| Formula | Symmetry | Case | Method | Remark | Substitution energy [eV] |
|---|---|---|---|---|---|
| ordered Cd0.25Hg0.75Te | P-4m2, tetragonal | indium substitutional on mercury (site 2 of 2), 1/12 substitution | LDA | doubtful: it includes the strain energy of another functional's geometry | 0.18 |
| Ge2NbO8Y | I-4m2, tetragonal | bismuth substitutional on germanium (site 1 of 2), 1/6 substitution | PBEsol | doubtful | 4.28 |
| AgCd2GaSe4 | I-42m, tetragonal | germanium substitutional on gallium, 1/5 substitution | PBEsol | doubtful | 1.41 |
| lithium triniobate | Cm, monoclinic | sodium substitutional on lithium, 1/4 substitution | LDA | doubtful: it includes the strain energy of another functional's geometry | 0.53 |
| Ga2Se2SrTe2 | Cccm, orthorhombic | chlorine substitutional on selenium, 1/8 substitution | PBEsol | - | -0.03 |
| AuOSeY | Cmme, orthorhombic | hydrogen substitutional on oxygen, 1/8 substitution | r2SCAN | - | 5.20 |
| GaNiZr | P-62m, hexagonal | yttrium substitutional on zirconium, 1/9 substitution | r2SCAN | - | 0.20 |
| ordered WS1.5Te0.5 | - | vanadium substitutional on tungsten (next to 5 S and 1 Te) in a sheet, 1/12 substitution | HSE06 | doubtful: it includes the strain energy of another functional's geometry | -0.17 |
| Ag2KRb3Sb2 | Pm, monoclinic | sodium substitutional on potassium, 1/4 substitution | HSE06 | - | 0.30 |
| A15 SnTa3 | - | yttrium substitutional on tantalum, 1/24 substitution | MS-PBEl | doubtful: it includes the strain energy of another functional's geometry | 1.18 |
| B2FeNb2 | P4/mbm, tetragonal | platinum substitutional on iron, 1/6 substitution | PBEsol | - | 0.10 |
| pyrochlore Ir2La2O7 | - | sulfur substitutional on oxygen (next to 4 La), 1/28 substitution | r²SCAN+D3(BJ) | doubtful: the cell isn't fully relaxed | 6.88 |